Relaxed structures from a DFT study of an ordered monolayer of the thiol C8H18S (R-SH → RS* + ½ H2, R = octyl) on bare Ru(10-10)

They can include metastable forms, forms that only their symmetry keeps from distorting, and reference structures, such as a clean host or a free molecule. Many lattices were held, and may come from another functional. Learned potentials proposed many of the starting structures, and made any amorphous part.

A slab (8 C, 17 H, 16 Ru and 1 S atoms), relaxed in rev-vdW-DF2 with the first 8 atoms held:
42
Lattice="5.394 0 0 0 4.2518 0 0 0 36" pbc="T T F"
Ru 0 1.063 1
Ru 2.697 1.063 1
Ru 1.349 3.189 1.779
Ru 4.045 3.189 1.779
Ru 1.349 1.063 3.336
Ru 4.045 1.063 3.336
Ru 0 3.189 4.114
Ru 2.697 3.189 4.114
Ru 0.008 1.064 5.723
Ru 2.689 1.065 5.721
Ru 1.348 3.194 6.482
Ru 4.045 3.185 6.472
Ru 4.045 1.047 8.009
Ru 1.351 1.057 8.068
Ru 2.749 3.224 8.797
Ru 5.342 3.226 8.794
S 1.342 2.046 10.182
H 3.219 0.141 11.496
H 0.706 0.291 11.666
C 1.352 1.175 11.812
C 2.761 0.809 12.253
H 3.387 1.721 12.277
H 0.862 1.867 12.518
H 4.636 3.353 13.437
C 2.745 0.138 13.629
H 2.124 3.475 13.588
H 4.76 0.695 14.194
C 4.136 4.033 14.155
H 2.245 0.806 14.358
H 0.591 2.336 15.422
H 3.471 2.471 15.498
C 4.094 3.386 15.54
C 0.075 3.038 16.108
H 0.705 3.948 16.136
H 3.574 4.068 16.241
H 1.916 1.363 17.399
H 4.766 1.517 17.472
C 0.01 2.42 17.506
C 1.384 2.06 18.069
H 2.017 2.955 18.18
H 4.895 3.124 18.191
H 1.305 1.579 19.057

A slab (8 C, 17 H, 16 Ru and 1 S atoms), relaxed in rev-vdW-DF2 with the first 8 atoms held:
42
Lattice="-2.697 4.2518 0 -2.697 -4.2518 0 0 0 36" pbc="T T F"
Ru -2.697 -3.189 1
Ru -2.697 1.063 1
Ru -4.045 -1.063 1.779
Ru -1.349 -1.063 1.779
Ru -4.045 1.063 3.336
Ru -1.349 1.063 3.336
Ru -2.697 -1.063 4.114
Ru -2.697 3.189 4.114
Ru -2.697 -3.188 5.708
Ru -2.7 1.063 5.678
Ru -4.047 -1.063 6.483
Ru -1.349 -1.061 6.482
Ru -3.975 1.064 8.019
Ru -1.416 1.063 8.021
Ru -2.697 -1.107 8.79
Ru -2.698 3.231 8.801
S -2.708 -3.198 9.912
H -1.984 2.206 11.601
C -2.78 -3.044 11.766
H -2.114 -2.193 11.982
H -5.034 0.284 12.173
H -2.1 0.536 12.175
C -1.498 1.461 12.265
H -3.435 2.906 13.629
H -3.593 -1.337 13.743
C -1.481 1.973 13.709
H -3.442 1.28 14.324
C -2.868 2.228 14.298
H -0.935 1.259 14.356
H -4.951 -0.458 15.654
H -2.088 -0.526 15.652
C -2.811 2.837 15.699
C -1.487 -1.17 16.324
H -2.038 -2.13 16.389
H -2.217 2.178 16.362
H -0.879 0.435 17.637
C -1.42 -0.529 17.711
H -3.424 0.339 17.683
C -2.799 -0.301 18.329
H -0.811 -1.166 18.379
H -3.335 -1.256 18.461
H -2.73 0.182 19.316

A slab (8 C, 17 H, 16 Ru and 1 S atoms), relaxed in rev-vdW-DF2 with the first 8 atoms held:
42
Lattice="-2.697 4.2518 0 -2.697 -4.2518 0 0 0 36" pbc="T T F"
Ru -2.697 -3.189 1
Ru -2.697 1.063 1
Ru -4.045 -1.063 1.779
Ru -1.349 -1.063 1.779
Ru -4.045 1.063 3.336
Ru -1.349 1.063 3.336
Ru -2.697 -1.063 4.114
Ru -2.697 3.189 4.114
Ru -2.698 -3.186 5.726
Ru -2.698 1.064 5.724
Ru -1.349 -1.062 6.445
Ru -4.047 -1.059 6.504
Ru -1.355 1.018 8.025
Ru -4.032 1.104 8.034
Ru -2.729 -1.084 8.774
Ru -2.666 3.213 8.77
S -4.052 -0.987 10.711
H -1.621 0.868 10.969
C -1.611 1.712 11.679
H -3.723 2.115 11.759
H -3.433 -2.647 12.345
C -2.915 1.829 12.462
H -3.185 0.826 12.84
H -2.499 3.798 13.273
H -2.229 -0.846 13.616
C -2.851 2.811 13.631
C -1.5 -1.27 14.332
H -2.094 2.461 14.36
H -1.898 -2.265 14.616
H -0.998 0.597 15.303
C -1.426 -0.387 15.577
H -3.474 0.315 15.551
H -0.716 -0.835 16.298
C -2.778 -0.179 16.256
H -3.23 -1.166 16.481
H -2.245 1.624 17.322
H -2.066 -2.913 17.532
C -2.696 0.638 17.546
H -2.003 0.139 18.248
C -4.058 0.834 18.212
H -4.504 -0.136 18.489
H -3.982 1.441 19.129

A slab (16 C, 34 H, 40 Ru and 2 S atoms), relaxed in rev-vdW-DF2 with the first 20 atoms held:
92
Lattice="2.697 8.5036 0 -5.394 4.2518 0 0 0 36" pbc="T T F"
Ru 0 1.063 1
Ru -2.697 5.315 1
Ru 0 5.315 1
Ru -2.697 9.566 1
Ru 0 9.566 1
Ru -4.045 3.189 1.779
Ru -1.348 3.189 1.779
Ru -4.045 7.441 1.779
Ru -1.349 7.441 1.779
Ru 1.348 7.441 1.779
Ru -1.349 1.063 3.336
Ru -4.045 5.315 3.336
Ru -1.349 5.315 3.336
Ru 1.349 5.315 3.336
Ru -1.349 9.566 3.336
Ru -2.697 3.189 4.114
Ru 0 3.189 4.114
Ru -2.697 7.441 4.114
Ru 0 7.441 4.114
Ru -2.697 11.692 4.114
Ru -0.005 1.063 5.707
Ru -2.704 5.314 5.698
Ru 0.01 5.316 5.708
Ru -2.698 9.566 5.72
Ru -0.007 9.568 5.719
Ru -1.358 3.2 6.497
Ru -4.055 7.439 6.467
Ru -1.35 7.438 6.509
Ru 1.338 7.437 6.485
Ru -1.36 11.678 6.474
Ru -1.351 1.067 8.034
Ru -4.108 5.318 7.983
Ru -1.31 5.317 8.011
Ru 1.337 5.288 8.038
Ru -1.353 9.567 8.073
Ru 0.027 3.161 8.735
Ru 0.036 7.483 8.745
Ru -2.717 7.382 8.819
Ru -2.786 11.718 8.794
Ru -2.683 3.284 8.86
S -2.28 5.375 10.14
S -1.376 10.496 10.169
H -0.439 3.277 11
H -0.087 5.798 11.076
H 0.17 8.088 11.159
C -0.985 5.307 11.493
H 1.044 9.551 11.61
C -1.11 9.701 11.811
C -0.691 3.881 11.911
C 0.187 8.918 11.902
H -1.992 9.054 11.962
H -1.602 3.408 12.328
H -1.391 5.908 12.325
H -4.359 5.995 12.414
H -4.022 8.46 12.423
H -1.146 10.531 12.536
H 1.518 6.598 12.783
C 0.47 3.773 12.897
H 2.511 8.005 13.178
C -4.632 6.584 13.312
C 0.376 8.357 13.313
C 1.599 7.455 13.479
H -0.529 7.789 13.606
H -0.161 1.873 13.717
H 0.26 4.386 13.795
H -2.987 4.439 13.9
H -2.602 6.953 13.952
H 0.44 9.198 14.033
C -3.522 6.486 14.357
H -2.603 9.37 14.474
C -3.21 5.056 14.794
C 1.733 6.952 14.918
H -1.548 10.723 14.9
H 0.786 6.458 15.215
H -3.799 7.088 15.245
C -2.506 10.234 15.158
H -1.498 2.903 15.318
H -4.113 4.611 15.255
H -1.151 5.433 15.31
H 1.836 7.82 15.599
C -2.04 4.967 15.774
C -1.708 3.537 16.196
H -1.339 7.894 16.181
C -2.442 9.727 16.6
H -2.55 3.082 16.743
H -2.267 5.575 16.669
H -0.31 9.258 16.659
C -1.278 8.768 16.849
H -3.398 9.226 16.847
H -0.825 3.502 16.854
H -2.37 10.592 17.287
H -1.268 8.398 17.886

A slab (16 C, 34 H, 40 Ru and 2 S atoms), relaxed in rev-vdW-DF2 with the first 20 atoms held:
92
Lattice="-10.788 4.2518 0 -2.697 -4.2518 0 0 0 36" pbc="T T F"
Ru -2.697 -3.189 1
Ru -10.788 1.063 1
Ru -8.091 1.063 1
Ru -5.394 1.063 1
Ru -2.697 1.063 1
Ru -9.439 -1.063 1.779
Ru -6.742 -1.063 1.779
Ru -4.045 -1.063 1.779
Ru -1.348 -1.063 1.779
Ru -9.439 3.189 1.779
Ru -4.045 -3.189 3.336
Ru -12.136 1.063 3.336
Ru -9.439 1.063 3.336
Ru -6.742 1.063 3.336
Ru -4.045 1.063 3.336
Ru -8.091 -1.063 4.114
Ru -5.394 -1.063 4.114
Ru -2.697 -1.063 4.114
Ru -10.788 3.189 4.114
Ru -8.091 3.189 4.114
Ru -2.699 -3.185 5.722
Ru -2.693 1.046 5.722
Ru -10.789 1.066 5.724
Ru -8.089 1.062 5.72
Ru -5.397 1.08 5.724
Ru -9.439 3.192 6.447
Ru -9.444 -1.054 6.501
Ru -6.72 -1.069 6.468
Ru -4.067 -1.06 6.47
Ru -1.343 -1.061 6.505
Ru -4.035 -3.159 8.034
Ru -12.136 1.03 8.034
Ru -6.747 1.032 8.022
Ru -9.436 1.106 8.039
Ru -4.046 1.052 8.047
Ru -5.394 -1.076 8.735
Ru -8.11 -1.066 8.754
Ru -2.679 -1.052 8.778
Ru -10.755 -1.044 8.771
Ru -10.816 3.191 8.778
S -9.407 -1.093 10.707
S -1.357 -0.922 10.721
H -7.18 0.805 10.685
H -12.17 0.91 10.982
H -5.676 -1.098 11.443
H -4.687 1.119 11.385
C -6.821 1.492 11.473
C -12.076 1.759 11.681
H -9.942 1.561 11.786
C -5.53 0.969 12.085
H -7.617 1.575 12.233
H -2.182 -2.482 12.329
C -5.691 -0.523 12.4
C -10.787 1.681 12.49
H -4.871 -3.161 12.807
H -6.696 -0.702 12.829
H -3.635 -0.955 12.901
H -11.099 -0.41 12.956
H -5.292 1.531 13.007
H -10.618 2.632 13.03
C -4.637 -1.077 13.353
H -8.691 0.151 13.418
C -10.811 0.518 13.487
C -4.883 -2.54 13.725
H -5.903 -2.634 14.143
C -9.47 0.312 14.187
H -11.596 0.699 14.245
H -2.869 -3.101 14.29
H -1.636 -0.92 14.312
H -4.63 -0.463 14.276
H -6.971 2.45 14.602
C -3.882 -3.103 14.734
H -9.19 1.238 14.726
H -7.288 -1.007 15.138
C -9.448 -0.869 15.157
C -1.524 -0.268 15.197
H -3.822 -2.433 15.615
H -2.512 -0.26 15.692
H -10.281 3.323 15.653
C -8.109 -1.01 15.882
H -10.26 -0.758 15.902
H -5.423 1.09 16.09
C -11.268 3.391 16.143
H -7.942 -0.119 16.517
H -11.548 2.376 16.473
C -5.302 1.98 16.738
H -5.82 -2.33 16.799
H -0.361 -0.237 17.045
C -6.675 -2.357 17.495
H -6.145 1.949 17.454
H -3.902 0.969 18.086
H -6.562 -1.506 18.188

A slab (16 C, 34 H, 40 Ru and 2 S atoms), relaxed in rev-vdW-DF2 with the first 20 atoms held:
92
Lattice="2.697 8.5036 0 -5.394 4.2518 0 0 0 36" pbc="T T F"
Ru 0 1.063 1
Ru -2.697 5.315 1
Ru 0 5.315 1
Ru -2.697 9.566 1
Ru 0 9.566 1
Ru -4.045 3.189 1.779
Ru -1.348 3.189 1.779
Ru -4.045 7.441 1.779
Ru -1.349 7.441 1.779
Ru 1.348 7.441 1.779
Ru -1.349 1.063 3.336
Ru -4.045 5.315 3.336
Ru -1.349 5.315 3.336
Ru 1.349 5.315 3.336
Ru -1.349 9.566 3.336
Ru -2.697 3.189 4.114
Ru 0 3.189 4.114
Ru -2.697 7.441 4.114
Ru 0 7.441 4.114
Ru -2.697 11.692 4.114
Ru 0.005 1.079 5.719
Ru -2.699 5.307 5.721
Ru -0.013 5.305 5.694
Ru -2.696 9.56 5.704
Ru 0.001 9.572 5.708
Ru -1.343 3.186 6.51
Ru -4.042 7.449 6.489
Ru -1.345 7.445 6.489
Ru 1.351 7.423 6.482
Ru -1.357 11.695 6.467
Ru -4.03 5.325 8.041
Ru -1.353 5.336 8.041
Ru 1.291 5.304 8.033
Ru 1.369 9.53 8.029
Ru -1.269 9.574 8.008
Ru -0.002 7.447 8.738
Ru -0.045 3.129 8.809
Ru -2.665 3.217 8.768
Ru -2.679 7.45 8.805
Ru -2.686 11.698 8.756
S -2.826 9.603 9.948
S -1.419 2.967 10.741
H -1.448 5.374 11.048
H 0.294 6.871 11.189
H -3.792 4.595 11.417
H 1.814 7.742 11.499
C -1.662 4.517 11.712
C -3.437 9.842 11.692
C 1.193 6.893 11.849
H 1.342 4.701 11.906
C -3.08 4.595 12.266
H -2.526 9.821 12.311
H -0.922 4.495 12.533
H -3.142 6.74 12.474
H -3.297 3.69 12.867
H -1.12 8.081 12.86
H -0.053 1.671 12.968
C -3.29 5.849 13.116
H 0.227 9.215 13.07
C 0.761 7.122 13.3
C -0.219 8.283 13.472
H 0.291 6.2 13.692
C -4.675 5.917 13.762
H -2.514 5.901 13.905
H 1.659 7.297 13.921
H 0.76 3.803 14.058
H -4.849 4.999 14.36
H -1.606 2.995 14.491
H -2.573 9.339 14.612
C 0.55 2.893 14.656
H -1.274 10.533 14.782
C -0.617 8.473 14.937
C -1.652 9.57 15.18
C -0.836 3.023 15.287
H -1.015 7.516 15.329
H -0.783 5.172 15.45
H -4.076 7.129 15.455
H 0.29 8.689 15.533
H -1.034 2.146 15.933
H -3.168 4.45 15.941
C -0.998 4.306 16.104
H 1.407 6.358 16.401
H -2.678 11.806 16.541
C -2.386 4.468 16.719
C -2.006 9.733 16.659
H -0.231 4.332 16.9
C -3.037 10.831 16.914
H -2.387 8.769 17.045
H -1.082 9.944 17.23
H -2.478 5.42 17.266
H -2.606 3.652 17.428
H -3.255 10.945 17.987
